Relaxed structures from a DFT study of the aqueous equilibrium [TaO(OH)3(H2O)2] + C6H9N3O2 ⇌ [TaO(C6H8N3O2)(OH)2] + 3 H2O; ligand, in any protonation state: L-histidinate

They can include metastable forms and fragments. Learned potentials proposed many of the starting structures.

A dissolved species (6 C, 10 H, 3 N, 5 O and 1 Ta atoms, singlet), relaxed in B3LYP-D4 in a continuum of water:
25
pbc="F F F"
Ta 1.034 1.126 -1.477
N 1.923 -0.602 -0.254
C 0.997 -1.755 -0.173
C 0.084 -1.636 1.053
C -0.814 -0.433 1.059
C -1.938 -0.228 1.824
N -2.375 1.043 1.525
C -1.545 1.572 0.608
N -0.585 0.705 0.297
C 0.178 -1.795 -1.467
O -0.421 -2.809 -1.814
O 0.15 -0.674 -2.124
H 2.782 -0.884 -0.737
H 2.216 -0.307 0.682
H 1.559 -2.696 -0.092
H -0.524 -2.549 1.127
H 0.735 -1.623 1.944
H -2.445 -0.864 2.544
H -1.667 2.568 0.189
O 2.374 1.188 -2.636
O -0.34 2.163 -2.389
O 1.767 2.356 -0.145
H -1.286 2.169 -2.182
H 1.332 2.46 0.715
H -3.191 1.506 1.921

A dissolved species (6 C, 12 H, 3 N, 6 O and 1 Ta atoms, singlet), relaxed in B3LYP-D4 in a continuum of water:
28
pbc="F F F"
Ta 1.728 0.774 2.094
N 1.721 -0.188 -0.006
C 1.182 0.686 -1.077
C 0.357 -0.061 -2.131
C -1.028 -0.455 -1.701
C -2.123 -0.676 -2.506
N -3.149 -1.033 -1.66
C -2.675 -1.016 -0.396
N -1.395 -0.672 -0.383
C 0.433 1.865 -0.446
O -0.235 2.634 -1.13
O 0.597 2 0.837
H 1.186 -1.059 0.056
H 2.676 -0.472 -0.239
H 2.046 1.142 -1.585
H 0.281 0.568 -3.029
H 0.938 -0.951 -2.43
H -2.255 -0.607 -3.583
H -3.284 -1.25 0.476
O 1.043 1.626 3.716
O 2.386 -0.966 2.695
O -0.365 -0.299 2.042
O 3.285 1.595 1.91
H -4.102 -1.263 -1.935
H 1.811 -1.744 2.733
H -0.452 -1.129 2.535
H 0.15 1.416 4.031
H -0.758 -0.467 1.113

A dissolved species (6 C, 12 H, 3 N, 6 O and 1 Ta atoms, singlet), relaxed in B3LYP-D4 in a continuum of water:
28
pbc="F F F"
Ta 0.395 0.3 2.61
N -0.438 1.16 0.46
C -1.637 0.432 0.009
C -1.331 -0.807 -0.888
C -0.147 -0.662 -1.782
C -0.018 -0.358 -3.112
N 1.334 -0.374 -3.389
C 2.018 -0.672 -2.279
N 1.138 -0.851 -1.299
C -2.372 -0.096 1.246
O -1.633 -0.302 2.29
O -3.576 -0.356 1.198
H -0.703 2.129 0.651
H 0.263 1.229 -0.28
H -2.311 1.102 -0.543
H -2.22 -1.002 -1.499
H -1.166 -1.69 -0.256
H -0.763 -0.143 -3.872
H 3.1 -0.752 -2.2
O 0.571 -0.607 4.136
O 2.126 1.221 2.268
O 1.024 -1.16 1.341
O -0.293 2.012 3.333
H 1.319 -1.06 -0.278
H 1.757 -0.197 -4.3
H 1.168 -2.033 1.733
H 2.826 0.699 1.851
H -0.431 2.838 2.849

A dissolved species (6 C, 14 H, 3 N, 7 O and 1 Ta atoms, singlet), relaxed in B3LYP-D4 in a continuum of water:
31
pbc="F F F"
Ta -0.719 2.404 -0.338
N 0.037 -2.503 1.548
C -0.618 -1.681 0.487
C 0.413 -1.298 -0.59
C 1.422 -0.313 -0.097
C 2.726 -0.554 0.267
N 3.23 0.651 0.697
C 2.259 1.577 0.594
N 1.143 1.033 0.117
C -1.826 -2.437 -0.091
O -1.975 -3.641 0.205
O -2.583 -1.749 -0.837
H -0.612 -2.703 2.321
H 0.353 -3.41 1.177
H -0.99 -0.77 0.975
H 0.926 -2.205 -0.942
H -0.132 -0.877 -1.444
H 3.317 -1.465 0.25
H 2.391 2.621 0.862
O -2.305 3.498 -0.812
O -1.52 1.394 1.175
O -2.038 0.751 -1.421
O 0.138 3.728 0.466
O 0.123 2.418 -2.142
H 4.175 0.823 1.035
H -3.018 3.032 -1.273
H 0.854 -2.02 1.946
H -2.249 -0.195 -1.145
H 0.218 1.604 -2.656
H -1.144 1.542 2.055
H -1.997 0.744 -2.388

A dissolved species with 12 outer waters (6 C, 34 H, 3 N, 17 O and 1 Ta atoms, singlet), relaxed in B3LYP-D4 in a continuum of water:
61
pbc="F F F"
Ta 0.302 -0.413 -0.973
N 0.61 -2.499 -0.121
C -0.58 -3.355 -0.322
C -1.537 -3.259 0.873
C -2.115 -1.89 1.081
C -3.231 -1.538 1.804
N -3.316 -0.166 1.725
C -2.297 0.281 0.973
N -1.545 -0.736 0.562
C -1.284 -2.897 -1.603
O -2.202 -3.547 -2.1
O -0.878 -1.757 -2.071
H 1.433 -2.908 -0.604
H 0.864 -2.468 0.871
H -0.284 -4.406 -0.449
H -2.35 -3.985 0.736
H -0.979 -3.578 1.77
H -3.947 -2.136 2.36
H -2.13 1.329 0.741
O 1.791 -0.429 -1.95
O -0.734 1.026 -1.724
O 1.091 0.377 0.667
H -1.722 1.013 -1.911
H 0.497 0.582 1.405
H -4.035 0.417 2.151
O -3.71 3.184 -0.408
H -2.747 3.353 -0.283
H -4.037 2.939 0.471
O -3.332 1.062 -2.189
H -3.714 0.195 -1.918
H -3.612 1.726 -1.518
O 3.047 -0.995 2.077
H 2.635 -1.618 2.694
H 2.305 -0.575 1.581
O 1.258 4.298 0.959
H 1.969 3.615 0.868
H 1.099 4.368 1.913
O -4.328 -1.495 -1.619
H -4.365 -1.655 -0.663
H -3.704 -2.171 -1.945
O 3.043 -3.527 -1.329
H 3.289 -4.414 -1.028
H 3.684 -2.917 -0.88
O 4.257 0.607 -1.445
H 3.382 0.245 -1.729
H 4.009 1.271 -0.767
O 3.089 2.271 0.577
H 2.374 1.592 0.584
H 3.63 2.047 1.37
O -0.954 3.485 -0.471
H -0.179 3.759 0.077
H -0.731 2.607 -0.854
O 4.698 -1.758 -0.038
H 4.64 -0.915 -0.548
H 4.161 -1.575 0.765
O 4.516 1.251 2.739
H 4.017 0.404 2.653
H 4.271 1.602 3.609
O -1.548 5.11 -2.626
H -1.323 4.54 -1.852
H -2.509 5.025 -2.718

A dissolved species with 12 outer waters (6 C, 34 H, 3 N, 17 O and 1 Ta atoms, singlet), relaxed in B3LYP-D4 in a continuum of water:
61
pbc="F F F"
Ta -0.265 0.804 -1.523
N 1.328 -0.613 -0.727
C 0.795 -1.972 -0.501
C 0.261 -2.133 0.927
C -0.83 -1.165 1.287
C -1.61 -1.144 2.421
N -2.459 -0.07 2.284
C -2.191 0.528 1.113
N -1.208 -0.105 0.477
C -0.302 -2.219 -1.537
O -0.763 -3.353 -1.729
O -0.724 -1.174 -2.156
H 2.074 -0.674 -1.438
H 1.794 -0.267 0.128
H 1.579 -2.726 -0.658
H -0.098 -3.164 1.051
H 1.113 -2.015 1.616
H -1.629 -1.795 3.29
H -2.706 1.418 0.76
O 0.724 1.295 -2.947
O -2.072 1.256 -2.013
O 0.272 2.21 -0.298
H -2.849 0.651 -1.874
H 0.106 2.214 0.679
H -3.127 0.294 2.986
O 0.092 2.331 2.418
H 0.218 1.44 2.782
H 0.949 2.806 2.563
O 2.955 0.39 1.54
H 3.049 1.221 1.015
H 2.398 0.643 2.291
O 3.463 1.737 -2.618
H 2.492 1.668 -2.78
H 3.741 0.799 -2.61
O 2.962 2.659 -0.06
H 1.988 2.577 -0.2
H 3.332 2.374 -0.93
O 3.459 -1.085 -2.757
H 3.986 -1.893 -2.841
H 2.856 -1.063 -3.541
O -3.403 -2.957 -2.578
H -2.477 -3.171 -2.318
H -3.94 -3.679 -2.22
O -4.03 1.445 4.089
H -3.927 1.231 5.029
H -3.404 2.195 3.925
O -4.131 -0.471 -1.641
H -3.865 -1.375 -1.943
H -4.273 -0.558 -0.686
O 1.565 -0.649 -4.676
H 1.909 -0.227 -5.478
H 1.211 0.094 -4.124
O 2.456 3.712 2.517
H 3.097 3.403 3.175
H 2.833 3.445 1.653
O -2.271 3.419 3.356
H -2.051 4.102 4.007
H -1.402 3.055 3.059
O 0.337 -5.601 -0.498
H -0.037 -4.788 -0.908
H 0.648 -5.308 0.371

A dissolved species with 12 outer waters (6 C, 36 H, 3 N, 18 O and 1 Ta atoms, singlet), relaxed in B3LYP-D4 in a continuum of water:
64
pbc="F F F"
Ta 0.92 1.159 1.058
N 0.95 0.072 -0.955
C 0.562 0.917 -2.104
C -0.296 0.166 -3.143
C -1.542 -0.38 -2.514
C -2.675 0.299 -2.116
N -3.443 -0.616 -1.435
C -2.782 -1.796 -1.431
N -1.628 -1.687 -2.074
C -0.165 2.163 -1.592
O -0.662 2.978 -2.369
O -0.215 2.293 -0.299
H 0.302 -0.718 -0.866
H 1.883 -0.346 -1.134
H 1.483 1.28 -2.589
H -0.534 0.863 -3.958
H 0.302 -0.653 -3.566
H -2.988 1.33 -2.248
H -3.168 -2.694 -0.951
O 0.209 2.196 2.537
O 1.499 -0.521 1.867
O -1.157 0.019 1.122
O 2.507 1.917 0.812
H -4.301 -0.371 -0.925
H 0.891 -1.297 1.925
H -1.068 -0.963 1.212
H -0.748 2.319 2.774
H -1.811 0.187 0.428
O 0.277 -3.55 -2.589
H 0.997 -3.061 -3.016
H -0.439 -2.861 -2.419
O 3.575 -1.03 -1.59
H 3.601 -1.882 -1.104
H 4.095 -0.422 -1.015
O -0.38 -2.494 1.613
H 0.093 -3.126 0.994
H -0.733 -3.028 2.34
O -5.151 1.051 0.171
H -4.377 1.65 0.296
H -5.418 0.8 1.068
O 3.63 -3.28 0.112
H 4.339 -3.936 0.044
H 3.85 -2.72 0.898
O 4.857 0.596 0.301
H 4.064 1.16 0.466
H 4.77 -0.103 0.984
O -2.386 2.717 3.138
H -2.87 1.964 3.509
H -2.731 2.815 2.218
O 0.984 -4.099 -0.003
H 1.933 -3.844 0.071
H 0.748 -3.923 -0.949
O 4.021 -1.436 2.072
H 3.094 -1.078 2.088
H 4.253 -1.63 2.993
O -2.986 2.791 0.463
H -3.059 3.575 -0.131
H -2.089 2.464 0.258
O -2.68 4.698 -1.503
H -2.312 5.546 -1.214
H -1.903 4.174 -1.811
O 1.409 1.336 4.927
H 0.993 1.646 4.092
H 1.605 0.403 4.759

A dissolved species with 12 outer waters (6 C, 36 H, 3 N, 18 O and 1 Ta atoms, singlet), relaxed in B3LYP-D4 in a continuum of water:
64
pbc="F F F"
Ta 1.232 0.466 0.835
N 1.398 -0.376 -1.309
C 0.802 0.482 -2.361
C -0.18 -0.259 -3.297
C -1.466 -0.659 -2.639
C -2.63 0.069 -2.521
N -3.49 -0.701 -1.774
C -2.852 -1.845 -1.454
N -1.621 -1.855 -1.956
C 0.105 1.671 -1.699
O -0.376 2.592 -2.36
O 0.054 1.631 -0.406
H 0.989 -1.314 -1.323
H 2.403 -0.522 -1.516
H 1.616 0.892 -2.975
H -0.396 0.41 -4.141
H 0.336 -1.142 -3.703
H -2.909 1.05 -2.896
H -3.301 -2.63 -0.848
O 0.406 1.108 2.467
O 2.079 -1.202 1.338
O -0.752 -0.795 0.735
O 2.662 1.543 0.741
H -4.389 -0.384 -1.385
H 1.767 -2.11 1.086
H -0.803 -1.482 1.464
H -0.368 0.691 2.925
H -0.976 -1.271 -0.086
O 2.214 4.246 0.357
H 2.372 3.283 0.514
H 2.472 4.679 1.184
O -1.488 3.261 1.826
H -1.165 3.775 1.047
H -0.739 2.678 2.06
O 4.214 -0.688 -2.009
H 4.588 -1.476 -1.589
H 4.589 0.074 -1.501
O 1.142 -3.68 0.725
H 1.729 -4.434 0.885
H 0.847 -3.756 -0.225
O -5.334 0.692 -0.09
H -4.517 0.826 0.45
H -5.963 0.259 0.507
O -1.832 0.093 3.703
H -1.788 -0.873 3.628
H -2.412 0.368 2.957
O -0.707 -2.731 2.571
H -0.163 -3.271 1.953
H -0.042 -2.415 3.225
O 4.986 1.539 -0.607
H 4.163 1.581 -0.053
H 5.712 1.427 0.025
O 1.424 -1.702 4.055
H 1.804 -1.462 3.182
H 2.014 -2.387 4.405
O -2.954 0.973 1.278
H -2.518 1.855 1.372
H -2.252 0.392 0.915
O 0.267 -3.814 -1.809
H 0.949 -3.563 -2.45
H -0.445 -3.108 -1.894
O -0.449 4.682 -0.353
H -0.554 4.045 -1.09
H 0.497 4.573 -0.092
